Compound; Case; Theory; Remark; Computed maximum gap around the Fermi energy [eV]; observed
keatite (SiO2); ytterbium substituting for silicon (YbSi) (site 1 of 2), 1 in 12; HISS; doubtful; 5.090; undoped SiO2 (phase not stated): band gap = 9.0 eV (300 K)